Simulation summary

a film of Au₃In on AlN (0001̄) was studied in r2SCAN meta-GGA, where its γ_int equals 1.64 J m⁻². a film of InBi on CdTe (001) was studied in r2SCAN meta-GGA, where its γ_int equals 0.13 J m⁻². a film of VRh₃ on GaAs (110) was studied in r2SCAN meta-GGA, where its γ_int equals 0.51 J m⁻². V3Pd on ZnS(110) was studied in r2SCAN meta-GGA, where its γ_int equals 0.77 J m⁻². Within r2SCAN meta-GGA, a film of In on ZnTe (001) is found to have a γ_int of 0.13 J m⁻². a film of Zr₃Cu₄Si₂ on GaAs (001) was studied in r2SCAN meta-GGA, where its γ_int equals 0.35 J m⁻². a film of LaZn₅ on Ge (111) was studied in r2SCAN meta-GGA, where its γ_int equals 0.36 J m⁻². a film of GdSi₂ on Si (001), with Ti segregation was studied in r2SCAN meta-GGA, where its γ_int equals 0.55 J m⁻². Within r2SCAN meta-GGA, a film of Ta₅Si₃ on Si (001), with B segregation is found to have a γ_int of 1.59 J m⁻². Within r2SCAN meta-GGA, VAu2 on O-terminated diamond(111) is found to have a γ_int of -5.19 J m⁻². Within r2SCAN meta-GGA, a film of Pt on GaSb (110) is found to have a γ_int of -1.54 J m⁻². TaAl3 on AlGaAs2(110) was studied in r2SCAN meta-GGA, where its γ_int equals 1.22 J m⁻². CoSi2 on Si(001), with segregated Sr was studied in r2SCAN meta-GGA, where its γ_int equals 0.98 J m⁻². Within r2SCAN meta-GGA, ErSi on Si(001), with segregated B is found to have a γ_int of 1.09 J m⁻². TaSn2 on GaAs(110) was studied in r2SCAN meta-GGA, where its γ_int equals 0.81 J m⁻². Within r2SCAN meta-GGA, a film of Sc₃Si₅ on Si (111), with Te segregation is found to have a γ_int of 0.78 J m⁻². a film of Sc₃RuC₄ on Ge (111) was studied in r2SCAN meta-GGA, where its γ_int equals 0.09 J m⁻². ScSi on GaP(001) was studied in r2SCAN meta-GGA, where its γ_int equals -0.73 J m⁻². Within r2SCAN meta-GGA, a film of CoSi on H-terminated diamond (111) is found to have a γ_int of 1.10 J m⁻². Within r2SCAN meta-GGA, a film of Pt₂Si on 4H-SiC (0001) is found to have a γ_int of 1.48 J m⁻². a film of YB₁₂ on AlGaN₂ (0001̄) was studied in r2SCAN meta-GGA, where its γ_int equals 0.81 J m⁻². Within r2SCAN meta-GGA, V2B3 on Cd2SeTe(001) is found to have a γ_int of 1.83 J m⁻². Within r2SCAN meta-GGA, a film of RhSi on AlSb (001) is found to have a γ_int of 0.86 J m⁻². a film of MgRh on 3C-SiC (110) was studied in r2SCAN meta-GGA, where its γ_int equals 0.94 J m⁻². Within r2SCAN meta-GGA, TaIr on AlN(0001) is found to have a γ_int of 2.01 J m⁻². Within r2SCAN meta-GGA, a film of TiRe on AlN (0001̄) is found to have a γ_int of 2.77 J m⁻². a film of TiS on ZnO (0001̄) was studied in r2SCAN meta-GGA, where its γ_int equals -3.40 J m⁻². Within r2SCAN meta-GGA, a film of ScB₁₂ on SiGe (001) is found to have a γ_int of 1.40 J m⁻². Nb3Pt on AlP(001) was studied in r2SCAN meta-GGA, where its γ_int equals 0.82 J m⁻². Within r2SCAN meta-GGA, a film of NbNi₃ on InP (001) is found to have a γ_int of 0.44 J m⁻². Ta5Si3 on GaAs(001) was studied in r2SCAN meta-GGA, where its γ_int equals 1.36 J m⁻². a film of SrGe on AlN (0001̄) was studied in r2SCAN meta-GGA, where its γ_int equals 1.57 J m⁻².